| crystal | symmetry | case | theory | work function [eV] |
|---|---|---|---|---|
| HfGe | Cmcm | (001) slab | r2SCAN | 3.69 |
| Hf3Pd3Al2 | Cmcm | (023) slab | r2SCAN | 3.82 |
| InTaS2 | P-6m2 | (0001) slab | r2SCAN | 3.64 |
| Ti2NbSi | P42/n | (110) slab | r2SCAN | 3.60 |
| LaGeSb | Cmcm | (111) slab | r2SCAN | 3.79 |
| Ca3Ni3Ga8 | Immm | (001) slab, NM calculation | r2SCAN | 3.46 |
| LiLaBi2 | P4/nmm | (102) slab | r2SCAN+rVV10 | 3.62 |
| Ca2Cu3Ge5 | Ibam | (120) slab | r2SCAN | 3.98 |
| LaAl2Ge2 | P-3m1 | (10-12) slab | r2SCAN | 4.00 |
| Ir2InB2 | I4/mmm | (101) slab | r2SCAN | 4.74 |
| CuTeSe | P213 | (100) surface | r2SCAN+rVV10 | 4.98 |
| WMn2B4 | Immm | (112) slab | r2SCAN | 4.75 |
| Al7ZrTi8N16 | P-1 | (312) slab | r2SCAN | 2.60 |
| PrZnGe | P63/mmc | (10-14) slab | r2SCAN | 3.62 |
| Li2Cu3Ga | R-3m | (10-11) slab | PBEsol | 3.39 |
| La4AgTe3 | P2/c | (121) slab | r2SCAN+rVV10 | 3.01 |
| NaCl-type tin monoarsenide | - | (110) slab | r2SCAN+rVV10 | 4.64 |
| LuScRh2 | Fm-3m | (211) slab | r2SCAN | 3.33 |
| delta-NbNi3 | - | (100) slab, NM calculation | r2SCAN+rVV10 | 4.87 |
| Ca3Au2Bi2 | Cmmm | (111) surface | r2SCAN+rVV10 | 3.62 |
| Dy2SbSe | Pmmn | (010) slab | r2SCAN | 3.18 |
| ordered W0.75Mo0.25 | Fm-3m | (331) slab | r2SCAN | 4.39 |
| Fe12Rh | R-3 | (10-10) slab | r2SCAN | 4.33 |
| Hf3NiSi3 | C2/m | (20-1) slab, NM calculation | r2SCAN | 3.33 |
| Ba2AlGe2 | C2/m | (100) surface | r2SCAN | 2.28 |
| Nb3Ge2 | P4/mbm | (111) slab | PBEsol | 4.52 |
| V2Cr2C3 | C2/m | (201) surface, no spin | PBEsol | 4.11 |
| Ti2TcOs | Fm-3m | (111) slab | r2SCAN | 3.83 |
| Ti3CO | C2/c | (101) slab | r2SCAN | 3.38 |
| CaAl2Si2 | I4/mmm | (114) slab | r2SCAN | 3.52 |
| Y2ReC2 | Pnma | (101) slab | r2SCAN | 3.31 |
| Sc4AgAlSi4 | P4/m | (201) slab | r2SCAN | 4.04 |